Simulation summary

At the HSE06 level, NiSiO$_{3}$ in R-3, no. 148 (cell parameters taken from NiGeO$_{3}$) shows a wavenumber of the lowest-lying optical phonon at the Brillouin zone centre (negative if imaginary) of 157.9 cm^-1.

At the PET-MAD-S 1.6 (machine-learned potential) level, Al$_{4}$NbTi in F-43m, no. 216 shows a wavenumber of the lowest-lying optical phonon at the Brillouin zone centre (negative if imaginary) of 132.2 cm^-1.